First-principles data

Formula; Space group; Case; Theory; Remark; Result
Bi₂S₃Sb₂Te₃; Cm, no. 8; two-dimensional (2D) nanosheet, 2L; HSE06; -; calculated bandgap 0.79 eV
CrNiTe2; P-3m1; (11-20) surface, 8.0 Å film; PBEsol; -; "average DOS within approximately ±0.2 eV of the Fermi level 0.767 states/eV per atom; spin polarization near the Fermi level 26.66 %; maximum atom-resolved spin moment 3.185 μB"
NaLiNb2O6; R3; -; PBE; -; "unit-cell edge length a 5.396 Å; unit-cell parameter c 14.01 Å"
Te₂W; -; neutral Te-site vacancy in a sheet, 36 atoms/cell; HSE06; doubtful; E_vac − E_VBM 5.10 eV
MoS₃SeW; Cm, no. 8; -; PBE+D3(BJ); -; volume 17.9 Å³/atom
ordered W₀.₅Mo₀.₅Se₂; C2/m, no. 12; two-dimensional (2D) nanosheet, 2L; LDA; -; EA 4.14 eV
As₃Bi₂Br₃In₂; -; neutral Br-site vacancy (site 1 of 3) in a sheet, 20-atom supercell, referenced to the pure elements; LDA; doubtful: it includes the strain energy of another functional's geometry; E_form 2.31 eV
AlAsGa₄P₄; Cm, no. 8; -; PBEsol; doubtful; average electron effective mass 0.34 m_0